Formula  Symmetry  System  Functional  Result
ZnCd2MgTe4  P-4m2  -  r2SCAN meta-GGA  density 5.17 g/cm³; energy above competing phases 10 meV/atom; cohesive energy 2.48 eV/atom
Si2AsPCl2  P21  -  PBE0  volume 26.9 Å³ per atom
WIn2O6  P321  (11-21) face  r2SCAN meta-GGA  surface energy 1.04 J/m²
Fe4ZrHfSi2  P4/mmm  (113) face, NSP calculation  r2SCAN meta-GGA  surface energy 2.71 J/m²
Hg2Co12Si16O41Cl8  Cm  -  r2SCAN+U+rVV10  calculated band gap 1.96 eV
WPN  P-6m2  (10-13) surface  r2SCAN meta-GGA  surface energy 1.84 J/m²
SnFe3Ti2  P-3m1  -  r2SCAN meta-GGA  volume 14.5 Å³ per atom
Pb4Ca2BaS7  C2/m  -  r2SCAN+rVV10  volume 26.4 Å³ per atom